Computed values

Crystal  Symmetry  Theory  Density of states within about 0.4 eV of the Fermi level [states/eV per atom]
ZrNbSi4C6  Pmm2  r²SCAN  0.172